formula; symmetry; system; theory; average nearest-neighbor outward relaxation at the defect site [Å]; displacement d_max of the most displaced host atom [Å]
K2InBiCl6; R3; neutral In-on-K antisite (site 1 of 2), 30-atom cell; DFT (r2SCAN); 0.056; 0.320